DFT results

Formula; Symmetry; Case; Method; Remark; Result
AsP₃; -; Pb-for-As substitution in a sheet, on 1 of 12 sublattice sites; TASK; -; "net spin moment of the cell 1 μB; largest spin moment on one atom 0.148 μB"
Al₃Ga₄N₃P₄; Cm, no. 8; neutral vacancy on the Al sublattice (next to 1 N), 42-atom host supercell; PBEsol; doubtful; "net spin moment of the cell 0.297 μB; largest spin moment on one atom 0.034 μB"
rock-salt SnTe; Fm-3m; Ir substituting for Sn, 1 in 16; LDA; doubtful; "net spin moment of the cell 1 μB; largest spin moment on one atom 0.250 μB"
CsLaTe2; R3m; Bi substituting for Te (site 1 of 2), 1 in 14; TASK; -; "net spin moment of the cell 0.981 μB; largest spin moment on one atom 0.371 μB"
I₃K₂Rb; P-3m1, no. 164; neutral vacancy on the Rb sublattice, 24-atom host supercell; LDA; doubtful: the moment doesn't fit the electron count, so bands are partly filled on this k-mesh; "net spin moment of the cell 0.609 μB; largest spin moment on one atom 0.068 μB"
ClCsF₂; R-3m, no. 166; neutral vacancy on the Cl sublattice, 32-atom host supercell; HLE17; -; "net spin moment of the cell 1 μB; largest spin moment on one atom 0.294 μB"
magnesium orthotitanate (Mg₂TiO₄); Pbam, no. 55; vanadium-for-Ti substitution, on 1 of 4 sublattice sites; PBEsol; -; "net spin moment of the cell 1 μB; largest spin moment on one atom 0.779 μB"
CdMgSSe; P3m1, no. 156; Sb-for-S substitution (site 3 of 3), on 1 of 9 sublattice sites; PBEsol; -; "net spin moment of the cell 1 μB; largest spin moment on one atom 0.284 μB"
NiTa2S6; -; neutral S vacancy (next to 1 Ni) in a sheet, 27-atom cell; AM05; doubtful; net spin moment of the cell 0.673 μB
Al₄Ga₂InN₇; R3m, no. 160; C-for-N substitution (site 5 of 7), on 1 of 21 sublattice sites; r2SCAN+D3(BJ)-ATM; doubtful: the moment doesn't fit the electron count, so bands are partly filled on this k-mesh; "net spin moment of the cell 0.750 μB; largest spin moment on one atom 0.290 μB"
LiNaTe; P-62m, no. 189; Bi-for-Te substitution (next to 6 Li and 3 Na), on 1 of 9 sublattice sites; LDA; doubtful; "net spin moment of the cell 0.375 μB; largest spin moment on one atom 0.072 μB"
AlAs₂Na₃; Ibam, no. 72; neutral vacancy on the As sublattice, 48-atom host supercell; LDA; -; "net spin moment of the cell 0.997 μB; largest spin moment on one atom 0.023 μB"
FeS₄Sc₂; I4₁/amd, no. 141; neutral vacancy on the Sc sublattice, 28-atom host supercell; HSE06; -; net spin moment of the cell 19 μB
Ca₂O₃Sr; P-3m1, no. 164; In-for-Ca substitution, on 1 of 8 sublattice sites; HLE16; -; "net spin moment of the cell 1.001 μB; largest spin moment on one atom 0.421 μB"
Na5NpO6; C2/m; neutral Na vacancy (site 2 of 3), 36-atom cell; PBEsol+U+D3(BJ)-ATM; -; "net spin moment of the cell 0.976 μB; largest spin moment on one atom 0.083 μB"
AlZrTaO6; P42nm; neutral Ta vacancy, 36-atom cell; r²SCAN; -; "net spin moment of the cell 5 μB; largest spin moment on one atom 1.078 μB"